Relaxed structures from a DFT study of interstitial N in a stack of amorphous Al2O3 between Mo(110) electrodes with 6.2 more O per nm²

They can include metastable forms and reference structures, such as a clean host or a free molecule. Learned potentials proposed many of the starting structures, and made any amorphous part.

A periodic cell (Al66Mo80NO113, net moment 1 μB), relaxed in r2SCAN:
260
Lattice="10.3305 0 0 -0.961 10.8722 0 -0.2995 -0.2662 28.168" pbc="T T T"
Mo 1.622 2.434 0.017
Mo 9.386 2.965 0.029
Mo 8.814 5.805 0.048
Mo 0.987 7.788 0.013
Mo 6.913 1.099 0.113
Mo 4.267 1.653 0.092
Mo 1.062 5.251 0.115
Mo 3.442 9.914 0.051
Mo 0.837 10.59 0.087
Mo 3.597 7.232 0.169
Mo -0.441 9.559 2.13
Mo 7.28 10.161 2.135
Mo 2.955 0.702 2.213
Mo 7.955 2.01 2.216
Mo 5.331 2.716 2.241
Mo 2.695 3.421 2.17
Mo 7.704 4.782 2.194
Mo 5.078 5.425 2.225
Mo 2.445 6.125 2.216
Mo -0.211 6.872 2.236
Mo 7.463 7.512 2.174
Mo 4.849 8.157 2.193
Mo 4.633 10.814 2.248
Mo 0.305 1.387 2.252
Mo 0.013 4.071 2.263
Mo 2.165 8.865 2.271
Mo 9.414 0.368 4.419
Mo 1.502 2.406 4.449
Mo 3.905 4.435 4.436
Mo 6.301 6.48 4.412
Mo 3.653 7.163 4.447
Mo 1.005 7.855 4.417
Mo 8.683 8.545 4.437
Mo 0.765 10.557 4.449
Mo 6.813 1.041 4.465
Mo 4.156 1.711 4.457
Mo 9.177 3.109 4.46
Mo 6.549 3.734 4.456
Mo 1.243 5.15 4.46
Mo 8.924 5.809 4.471
Mo 6.061 9.203 4.456
Mo 3.435 9.873 4.459
Mo 5.07 5.414 6.623
Mo 7.494 7.544 6.626
Mo -0.452 9.567 6.621
Mo 2.963 0.681 6.706
Mo 0.295 1.408 6.662
Mo 7.989 2.029 6.723
Mo 5.379 2.685 6.688
Mo 2.696 3.402 6.652
Mo 0.035 4.104 6.711
Mo 7.713 4.792 6.684
Mo 2.439 6.115 6.656
Mo -0.229 6.85 6.722
Mo 4.861 8.118 6.693
Mo 2.209 8.831 6.701
Mo 7.246 10.231 6.736
Mo 5.624 -0.062 6.772
Mo 8.814 5.97 8.773
Mo 6.155 6.213 8.792
Mo 0.977 7.98 8.792
Mo 9.692 0.52 8.863
Mo 4.223 1.631 8.869
Mo 1.593 2.381 8.908
Mo 9.22 3.327 8.909
Mo 6.625 3.607 8.948
Mo 3.94 4.299 8.871
Mo 1.346 5.113 8.87
Mo 6.057 8.808 8.899
Mo 8.737 8.775 8.939
Mo 3.539 9.737 8.918
Mo 0.894 10.554 8.869
Mo 3.576 7.098 9.037
Mo 6.863 1.149 9.203
O 7.467 7.377 10.028
O 7.125 10.361 10.02
O -0.307 5.004 10.122
O 2.649 1.109 10.188
O 1.716 6.677 10.218
O 5.02 0.35 10.25
O -0.035 2.188 10.271
O 2.343 3.846 10.271
O 4.607 5.744 10.261
O 4.498 8.504 10.304
O 6.501 4.234 10.958
O 7.346 1.464 11.394
Al 0.238 6.541 11.421
Al 3.704 0.325 11.654
Al 7.29 10.756 11.824
Al 2.762 3.252 11.869
Al 5.293 5.237 11.882
Al 7.631 7.386 11.858
O 8.232 9.035 11.957
Al -0.085 2.206 12.071
Al 7.294 3.082 12.051
O 8.909 6.243 12.14
O 0.467 8.199 12.075
O 4.02 2.038 12.173
O 9.882 0.517 12.279
O 5.916 6.93 12.327
O 3.576 9.756 12.44
O 1.225 10.486 12.355
O 8.98 3.394 12.509
Al -0.474 9.78 12.518
O 3.682 4.616 12.64
O 0.88 5.488 12.71
Al 4.595 8.243 12.667
O 3.101 7.267 12.777
Al 2.003 8.831 12.779
O 1.407 2.758 12.888
O 6.07 3.831 13.302
Al 9.536 4.918 13.382
Al 2.471 5.765 13.438
O 6.545 10.334 13.356
Al 4.715 2.633 13.695
O -0.865 9.646 14.33
O 5.68 1.395 14.391
O 8.116 5.373 14.403
O 4.916 8.678 14.385
O 1.734 8.66 14.503
Al 5.163 10.555 14.6
Al 7.69 9.709 14.671
O 3.354 2.485 14.836
Al 1.69 3.204 14.785
O 0.019 4.05 14.795
Al 6.745 4.348 14.938
O 7.382 7.987 14.997
O 2.206 5.061 15.051
O -0.204 6.937 15.402
O 7.929 3.06 15.463
Al 0.185 8.703 15.45
Al 8.359 6.646 15.557
O 5.888 5.864 15.684
O 3.641 10.581 15.688
Al 5.615 7.702 15.778
Al 2.875 9.039 15.818
N 6.626 10.617 15.907
Al 4.574 1.568 16.013
O 5.501 3.425 16.063
Al 0.766 5.581 16.144
O 0.914 2.3 16.231
Al 9.557 3.159 16.261
O 3.84 7.673 16.392
O 1.369 9.266 16.769
Al 7.037 2.646 16.96
O 9.204 9.069 17.03
O -0.444 4.686 17.177
Al 5.52 4.935 17.247
O 6.261 8.754 17.201
O 8.116 6.6 17.308
O 5.91 1.296 17.354
O 3.387 1.462 17.456
O 1.662 6.403 17.476
O 8.715 2.156 17.603
Al 1.671 1.704 17.706
Al 5.841 10.529 17.653
O 7.06 4.225 17.84
Al 3.516 6.654 17.783
Al 7.827 8.261 17.777
O 3.776 4.769 17.87
Al 0.226 9.581 17.995
O 5.353 6.524 18.19
Al 8.672 5.237 18.503
O 4.326 9.934 18.474
O 1.083 0.313 18.637
Al 4.381 0.59 18.647
O 1.629 2.991 18.951
Al 1.133 6.846 19.114
O 7.581 0.291 19.233
Al 8.457 1.891 19.316
Al 2.934 4.151 19.253
O 2.96 7.586 19.28
O -0.534 6.443 19.497
O 0.361 8.649 19.499
O 7.582 8.163 19.559
O 9.253 3.832 19.734
Al 6.25 6.83 19.652
O 2.274 10.392 19.678
O 7.453 5.634 19.931
Al 3.499 9.17 19.913
O 5.114 1.332 20.012
O 2.051 5.492 20.067
Al 0.403 3.037 20.2
O 9.912 1.448 20.347
O 7.186 2.688 20.334
Al 9.18 7.917 20.442
Al 0.663 10.525 20.404
Al 6.493 0.357 20.732
O 3.804 3.504 20.651
O 4.914 6.631 20.8
Al 7.756 4.269 20.941
Al 5.458 2.762 21.047
Al 3.142 6.584 21.008
O 4.762 9.596 21.101
O -0.862 9.763 21.306
O 2.521 8.072 21.719
Al 9.504 0.447 21.814
O 2.051 0.609 21.801
O 1.105 3.478 21.81
O 6.113 4.349 21.879
O 6.916 10.534 21.917
O 6.013 1.473 22.229
Al 2.893 3.779 22.187
O 9.093 7.504 22.231
O 8.872 4.671 22.323
Al 5.32 5.875 22.425
Al 5.856 9.158 22.421
O 8.916 2.062 22.513
O 3.435 5.465 22.458
O 6.281 7.458 22.696
Al -0.362 3.413 22.835
Al -0.982 9.132 23.145
Al 3.017 0.833 23.191
Al 7.352 1.897 23.226
O 3.641 2.559 23.233
Al 8.93 6.108 23.308
Al 2.201 8.531 23.357
O -0.144 0.1 23.495
O 2.867 10.149 23.697
O 0.512 8.579 23.93
O 5.372 9.202 24.16
O 7.054 3.276 24.316
O 0.036 5.781 24.33
O 5.16 5.844 24.328
O 0.158 3.008 24.43
O 7.95 8.963 24.364
O 7.62 6.121 24.472
Al 6.624 7.687 24.543
O 7.355 0.82 24.632
O 2.509 7.29 24.633
Al 0.484 1.236 24.731
O 2.211 1.266 24.749
O 2.567 4.304 24.919
Al 4.17 10.267 24.938
Al 3.497 5.845 24.999
Al 6.469 4.791 25.065
Al 3.516 2.631 25.158
Al 0.696 7.269 25.226
Al 7.546 10.496 25.223
O 4.834 1.131 25.328
Al 0.822 4.444 25.362
Al 6.298 2.126 25.501
O 5.126 3.557 25.841
O 9.908 0.432 26.007
O 1.182 5.984 26.507
O 6.591 7.732 26.461
O -0.369 8.093 26.494
O 4.162 9.459 26.506
O 4.06 5.897 26.741
O 7.046 4.987 26.825
O 7.321 2.298 26.946
O 0.337 3.483 26.867
O 6.78 10.398 26.91
O 2.947 2.612 26.959
Mo 8.381 7.938 27.897
Mo 5.883 6.369 27.964
Mo 5.685 8.931 27.973
Mo 9.375 0.263 28.07
Mo 3.829 4.241 28.088
Mo 6.208 3.534 28.158

A periodic cell (Al66Mo80NO113, net moment 0.9 μB), relaxed in r2SCAN:
260
Lattice="10.3305 0 0 -0.961 10.8722 0 -0.2995 -0.2662 28.168" pbc="T T T"
Mo 1.61 2.429 0.021
Mo 9.37 2.955 0.03
Mo 0.971 7.778 0.021
Mo 6.895 1.093 0.119
Mo 4.254 1.647 0.103
Mo 1.046 5.237 0.122
Mo 8.795 5.795 0.054
Mo 3.428 9.912 0.051
Mo 0.825 10.588 0.093
Mo 3.582 7.223 0.168
Mo -0.453 9.559 2.134
Mo 7.267 10.162 2.139
Mo 2.943 0.704 2.218
Mo 7.94 2.011 2.221
Mo 5.319 2.717 2.249
Mo 2.68 3.423 2.178
Mo 7.689 4.781 2.199
Mo 5.066 5.426 2.232
Mo 2.433 6.126 2.221
Mo -0.223 6.872 2.24
Mo 7.45 7.511 2.178
Mo 4.835 8.156 2.194
Mo 0.291 1.389 2.256
Mo -0.002 4.072 2.269
Mo 2.154 8.865 2.271
Mo 4.621 10.813 2.253
Mo 9.401 0.376 4.422
Mo 3.893 4.443 4.444
Mo 6.29 6.485 4.418
Mo 0.994 7.861 4.42
Mo 8.672 8.551 4.439
Mo 0.754 10.565 4.449
Mo 6.801 1.05 4.47
Mo 4.144 1.72 4.463
Mo 1.489 2.415 4.455
Mo 9.165 3.115 4.466
Mo 6.537 3.741 4.465
Mo 1.232 5.158 4.465
Mo 8.914 5.814 4.477
Mo 3.643 7.17 4.451
Mo 6.05 9.21 4.461
Mo 3.422 9.881 4.461
Mo 5.064 5.43 6.632
Mo 7.485 7.552 6.63
Mo -0.463 9.581 6.618
Mo 2.948 0.702 6.706
Mo 0.284 1.422 6.667
Mo 7.981 2.042 6.737
Mo 5.37 2.702 6.696
Mo 2.685 3.42 6.658
Mo 0.026 4.117 6.72
Mo 7.709 4.801 6.696
Mo 2.432 6.131 6.661
Mo -0.236 6.862 6.722
Mo 4.853 8.134 6.697
Mo 2.199 8.851 6.699
Mo 7.238 10.241 6.737
Mo 5.612 -0.042 6.772
Mo 8.813 5.985 8.778
Mo 6.163 6.248 8.799
Mo 0.97 8.002 8.786
Mo 9.677 0.538 8.873
Mo 4.204 1.664 8.868
Mo 1.565 2.401 8.925
Mo 9.217 3.325 8.931
Mo 3.929 4.337 8.873
Mo 1.333 5.13 8.872
Mo 6.071 8.843 8.893
Mo 8.739 8.786 8.937
Mo 3.534 9.781 8.909
Mo 0.876 10.572 8.861
Mo 6.614 3.634 8.957
Mo 3.572 7.143 9.033
Mo 6.843 1.188 9.23
O 7.486 7.407 10.043
O 7.137 10.393 10.013
O -0.309 5.028 10.139
O 5.005 0.398 10.24
O 2.625 1.119 10.178
O 4.601 5.801 10.247
O 1.709 6.707 10.211
O -0.055 2.159 10.321
O 2.329 3.875 10.275
O 4.513 8.563 10.267
O 6.488 4.307 10.959
O 7.352 1.522 11.396
Al 0.236 6.551 11.416
Al 3.61 0.376 11.649
Al 7.182 10.711 11.84
Al 2.731 3.321 11.887
Al 5.282 5.351 11.876
Al 7.647 7.427 11.886
Al 7.302 3.149 12.037
O 8.233 9.076 12
O 3.975 2.082 12.15
Al -0.136 2.189 12.126
O 0.438 8.203 12.099
O 8.921 6.268 12.162
O 5.955 6.994 12.348
O 3.449 9.816 12.371
O 1.122 10.523 12.357
O 9.723 0.539 12.467
O 8.984 3.444 12.532
O 3.701 4.657 12.632
O 3.231 7.32 12.649
Al 4.737 8.508 12.641
Al -0.536 9.818 12.589
O 0.924 5.536 12.715
Al 2.02 8.807 12.653
O 5.919 10.015 12.832
O 1.385 2.778 12.903
O 6.092 3.863 13.307
Al 9.565 4.961 13.39
Al 2.54 5.873 13.407
Al 4.738 2.657 13.64
O 5.721 1.425 14.332
O 8.149 5.393 14.431
O 1.923 8.525 14.396
O -0.742 9.615 14.446
O 4.783 8.687 14.509
Al 5.187 10.562 14.465
O 3.401 2.53 14.815
Al 1.736 3.252 14.756
O 0.066 4.12 14.825
Al 6.776 4.355 14.929
O 2.26 5.116 15.021
O 7.43 8.009 15.092
Al 0.432 8.565 15.251
O -0.183 6.923 15.431
Al 8.096 9.618 15.441
O 7.973 3.073 15.456
Al 8.366 6.625 15.627
O 3.66 10.629 15.646
O 5.971 5.888 15.728
Al 3.063 9.001 15.689
N 6.635 10.684 15.742
Al 5.638 7.708 15.797
Al 4.62 1.593 15.971
O 5.551 3.45 16.075
Al 0.805 5.551 16.137
O 0.95 2.328 16.199
Al 9.591 3.178 16.259
O 3.882 7.641 16.464
O 1.35 9.206 16.643
Al 7.079 2.668 16.949
O 8.962 9.282 17.069
O -0.424 4.691 17.2
O 6.282 8.812 17.193
O 5.955 1.314 17.318
Al 5.577 4.947 17.271
O 3.43 1.498 17.428
O 8.201 6.648 17.394
O 1.687 6.364 17.489
O 8.752 2.138 17.584
Al 5.843 10.567 17.589
Al 1.714 1.727 17.666
O 7.122 4.237 17.848
Al 3.539 6.626 17.825
O 3.835 4.764 17.902
Al 7.754 8.248 17.916
Al 0.199 9.594 17.861
O 5.412 6.533 18.234
O 4.335 9.953 18.409
O 1.126 0.313 18.547
Al 4.382 0.596 18.62
Al 8.714 5.223 18.551
O 1.655 2.98 18.942
Al 1.142 6.84 19.111
O 7.601 0.272 19.189
Al 8.484 1.872 19.3
Al 2.961 4.136 19.263
O 2.968 7.578 19.296
O 0.311 8.646 19.358
O -0.499 6.416 19.586
O 2.285 10.368 19.632
O 9.278 3.786 19.746
Al 6.254 6.771 19.739
O 7.554 8.131 19.666
Al 3.537 9.174 19.833
O 5.132 1.304 19.992
O 7.48 5.594 19.966
O 2.072 5.472 20.063
Al 0.434 2.99 20.199
O 9.947 1.39 20.318
O 7.199 2.654 20.32
Al 0.668 10.509 20.338
Al 9.203 7.911 20.479
Al 6.52 0.329 20.704
O 3.816 3.468 20.657
O 4.893 6.578 20.832
Al 5.468 2.724 21.046
Al 7.77 4.221 20.963
Al 3.122 6.559 21.044
O 4.773 9.559 21.059
O -0.824 9.708 21.279
O 2.065 0.589 21.746
O 2.45 8.009 21.749
Al 9.528 0.403 21.795
O 1.116 3.439 21.81
O 6.118 4.308 21.886
O 6.937 10.487 21.88
O 6.041 1.432 22.212
Al 2.901 3.739 22.193
O 8.883 4.638 22.337
O 9.091 7.483 22.262
Al 5.855 9.13 22.405
O 8.928 2.027 22.482
O 3.427 5.421 22.48
Al 5.309 5.829 22.451
O 6.27 7.428 22.696
Al -0.35 3.376 22.834
Al 3.001 0.797 23.166
Al 7.369 1.874 23.22
O 3.648 2.514 23.224
Al -0.98 9.102 23.169
Al 8.932 6.075 23.323
Al 2.179 8.494 23.378
O -0.109 0.069 23.462
O 2.85 10.116 23.685
O 0.501 8.553 23.967
O 5.366 9.192 24.144
O 7.068 3.253 24.307
O 0.033 5.748 24.344
O 5.154 5.815 24.337
O 0.155 2.968 24.431
O 7.94 8.949 24.368
O 7.611 6.096 24.474
Al 6.619 7.665 24.544
O 7.376 0.804 24.624
O 2.503 7.258 24.65
Al 0.482 1.195 24.729
O 2.209 1.232 24.734
O 2.561 4.267 24.917
Al 4.149 10.232 24.933
Al 3.488 5.809 25.01
Al 6.465 4.76 25.07
Al 3.52 2.594 25.155
Al 0.688 7.236 25.248
Al 7.521 10.463 25.248
O 4.841 1.098 25.314
Al 0.819 4.41 25.367
Al 6.301 2.099 25.49
O 5.128 3.523 25.814
O 9.904 0.387 25.997
O 1.181 5.957 26.517
O 6.577 7.721 26.459
O -0.392 8.057 26.502
O 4.142 9.426 26.501
O 7.029 4.971 26.827
O 4.049 5.869 26.75
O 7.307 2.284 26.946
O 0.32 3.468 26.869
O 6.757 10.39 26.919
O 2.941 2.592 26.955
Mo 8.361 7.923 27.904
Mo 5.866 6.354 27.966
Mo 5.666 8.915 27.976
Mo 9.363 0.257 28.074
Mo 3.802 4.226 28.117
Mo 6.19 3.521 28.159

A periodic cell (Al66Mo80NO113, net moment 0.2 μB), relaxed in r2SCAN:
260
Lattice="10.3305 0 0 -0.961 10.8722 0 -0.2995 -0.2662 28.168" pbc="T T T"
Mo 1.609 2.422 0.018
Mo 9.373 2.953 0.029
Mo 0.974 7.772 0.028
Mo 3.43 9.904 0.039
Mo 6.904 1.085 0.113
Mo 4.257 1.635 0.087
Mo 1.043 5.226 0.122
Mo 8.8 5.788 0.061
Mo 0.824 10.58 0.086
Mo 3.587 7.217 0.151
Mo -0.452 9.556 2.132
Mo 7.267 10.156 2.135
Mo 2.944 0.696 2.211
Mo 7.941 2.006 2.216
Mo 5.32 2.714 2.234
Mo 2.684 3.413 2.166
Mo 7.693 4.778 2.197
Mo 5.066 5.416 2.212
Mo 2.437 6.116 2.211
Mo -0.223 6.868 2.24
Mo 7.449 7.508 2.173
Mo 4.835 8.149 2.185
Mo 4.621 10.807 2.244
Mo 0.292 1.384 2.253
Mo -0.001 4.066 2.269
Mo 2.155 8.858 2.265
Mo 9.4 0.372 4.418
Mo 1.49 2.411 4.449
Mo 3.896 4.439 4.434
Mo 6.29 6.481 4.412
Mo 3.646 7.164 4.442
Mo 0.995 7.857 4.414
Mo 8.673 8.548 4.436
Mo 0.754 10.562 4.443
Mo 6.801 1.046 4.465
Mo 4.145 1.716 4.454
Mo 9.166 3.111 4.463
Mo 6.535 3.737 4.456
Mo 1.234 5.152 4.459
Mo 8.914 5.81 4.472
Mo 6.052 9.205 4.453
Mo 3.423 9.877 4.453
Mo 5.066 5.424 6.627
Mo 7.485 7.545 6.627
Mo -0.464 9.578 6.613
Mo 2.944 0.704 6.695
Mo 0.28 1.415 6.666
Mo 7.978 2.037 6.733
Mo 5.368 2.702 6.691
Mo 2.684 3.414 6.653
Mo 0.027 4.11 6.715
Mo 7.71 4.798 6.69
Mo 2.434 6.126 6.655
Mo -0.235 6.859 6.719
Mo 4.853 8.129 6.689
Mo 2.198 8.848 6.688
Mo 7.237 10.233 6.737
Mo 5.609 -0.04 6.759
Mo 8.815 5.98 8.775
Mo 6.169 6.238 8.8
Mo 0.97 7.997 8.775
Mo 9.672 0.532 8.875
Mo 4.202 1.666 8.864
Mo 1.569 2.4 8.924
Mo 9.216 3.319 8.925
Mo 3.927 4.347 8.875
Mo 1.333 5.121 8.867
Mo 6.091 8.844 8.88
Mo 8.755 8.773 8.946
Mo 3.53 9.79 8.879
Mo 0.872 10.574 8.853
Mo 6.612 3.636 8.957
Mo 3.576 7.137 9.014
Mo 6.842 1.183 9.229
O 7.482 7.41 10.036
O 7.113 10.405 10.011
O -0.307 5.016 10.124
O 5.013 0.399 10.219
O 2.629 1.103 10.167
O 4.605 5.808 10.248
O 1.71 6.705 10.196
O 4.504 8.566 10.191
O -0.056 2.161 10.311
O 2.33 3.874 10.269
O 6.486 4.31 10.942
O 7.344 1.535 11.379
Al 0.247 6.566 11.425
Al 3.613 0.386 11.668
Al 7.176 10.716 11.849
Al 2.716 3.341 11.897
Al 5.287 5.358 11.896
Al 7.648 7.44 11.893
Al 7.29 3.157 12.045
O 8.243 9.088 11.969
O 3.97 2.106 12.126
Al -0.146 2.201 12.126
O 8.927 6.278 12.139
O 0.45 8.222 12.073
O 5.955 7.01 12.347
O 3.453 9.797 12.316
O 9.72 0.549 12.448
O 1.126 10.539 12.371
O 8.975 3.459 12.518
O 3.693 4.669 12.635
Al -0.537 9.836 12.611
O 0.928 5.547 12.714
O 3.241 7.326 12.675
Al 4.746 8.527 12.726
Al 2.025 8.814 12.662
O 5.924 10.019 12.848
O 1.37 2.789 12.893
O 6.081 3.914 13.289
Al 9.56 4.971 13.396
Al 2.539 5.887 13.431
Al 4.725 2.695 13.63
O 5.702 1.455 14.289
O 8.143 5.432 14.413
O 1.914 8.55 14.401
O -0.762 9.618 14.446
O 4.781 8.708 14.548
Al 5.276 10.623 14.531
O 3.382 2.552 14.79
Al 1.721 3.264 14.765
O 0.058 4.125 14.814
Al 6.773 4.389 14.933
O 2.249 5.127 15.032
O 7.425 8.027 15.113
Al 0.42 8.592 15.269
O 7.975 3.123 15.445
O -0.178 6.936 15.434
Al 8.047 9.67 15.461
Al 8.368 6.649 15.631
O 3.654 10.663 15.629
N 7.627 -0.105 15.748
O 5.968 5.896 15.744
Al 3.082 9.024 15.687
Al 5.652 7.732 15.847
Al 4.608 1.615 15.946
O 5.541 3.448 16.042
O 0.947 2.339 16.198
Al 0.801 5.57 16.153
Al 9.588 3.182 16.256
O 3.875 7.649 16.48
O 1.358 9.225 16.65
Al 7.085 2.636 16.912
O 8.978 9.269 17.077
O -0.416 4.691 17.201
O 5.926 1.326 17.328
Al 5.563 4.92 17.27
O 6.277 8.736 17.288
O 3.421 1.525 17.406
O 8.21 6.635 17.402
O 1.682 6.375 17.505
Al 5.889 10.546 17.504
O 8.761 2.157 17.582
Al 1.71 1.728 17.665
O 7.108 4.207 17.843
Al 3.534 6.612 17.824
O 3.804 4.737 17.871
Al 7.782 8.241 17.939
Al 0.205 9.602 17.868
O 5.38 6.475 18.26
O 4.35 9.967 18.34
Al 8.711 5.214 18.546
O 1.121 0.32 18.558
Al 4.441 0.634 18.551
O 1.649 2.978 18.945
Al 1.151 6.846 19.129
O 7.603 0.263 19.167
Al 8.477 1.854 19.283
Al 2.959 4.129 19.255
O 2.977 7.58 19.309
O 0.326 8.663 19.379
O -0.491 6.423 19.597
O 2.31 10.385 19.592
Al 6.254 6.763 19.732
O 7.57 8.115 19.693
Al 3.569 9.197 19.738
O 9.28 3.798 19.754
O 5.14 1.302 19.976
O 7.477 5.582 19.962
O 2.088 5.47 20.072
Al 0.427 2.985 20.192
O 9.93 1.395 20.328
O 7.216 2.633 20.338
Al 0.704 10.488 20.326
Al 9.214 7.909 20.493
Al 6.522 0.319 20.673
O 3.822 3.465 20.654
O 4.899 6.576 20.847
Al 5.475 2.714 21.03
Al 7.781 4.212 20.956
O 4.772 9.539 21.018
Al 3.128 6.569 21.05
O -0.824 9.705 21.298
O 2.077 0.566 21.745
Al 9.516 0.394 21.787
O 1.116 3.425 21.808
O 2.4 7.968 21.784
O 6.127 4.293 21.885
O 6.924 10.481 21.875
O 6.013 1.416 22.211
Al 2.903 3.737 22.177
O 8.884 4.63 22.349
O 9.108 7.478 22.28
Al 5.321 5.813 22.445
Al 5.845 9.111 22.373
O 8.914 2.014 22.505
O 3.434 5.413 22.502
O 6.285 7.417 22.698
Al -0.353 3.359 22.825
Al 3.009 0.792 23.158
Al 7.341 1.866 23.212
O 3.636 2.52 23.237
Al -0.973 9.102 23.167
Al 8.94 6.07 23.328
Al 2.173 8.497 23.391
O -0.13 0.069 23.472
O 2.86 10.118 23.689
O 0.5 8.572 23.998
O 5.366 9.178 24.125
O 7.03 3.244 24.314
O 5.166 5.796 24.336
O 0.158 2.973 24.428
O 0.036 5.755 24.367
O 7.948 8.946 24.378
O 7.622 6.096 24.485
Al 6.629 7.67 24.53
O 7.343 0.791 24.626
Al 0.48 1.199 24.718
O 2.205 1.22 24.732
O 2.5 7.261 24.669
O 2.562 4.267 24.943
Al 4.171 10.244 24.915
Al 3.491 5.808 24.972
Al 6.479 4.767 25.076
Al 3.498 2.58 25.152
Al 7.53 10.471 25.228
O 4.827 1.108 25.327
Al 0.689 7.245 25.258
Al 0.817 4.41 25.364
Al 6.293 2.096 25.502
O 5.13 3.529 25.895
O 9.898 0.408 25.998
O 1.178 5.97 26.544
O 6.58 7.719 26.458
O -0.392 8.067 26.52
O 4.158 9.448 26.495
O 4.053 5.878 26.731
O 7.049 4.971 26.832
O 7.324 2.276 26.943
O 0.32 3.466 26.867
O 6.77 10.384 26.915
O 2.929 2.578 26.952
Mo 8.361 7.928 27.907
Mo 5.872 6.357 27.958
Mo 5.67 8.915 27.967
Mo 9.368 0.255 28.066
Mo 6.191 3.51 28.143
Mo 3.823 4.223 28.059
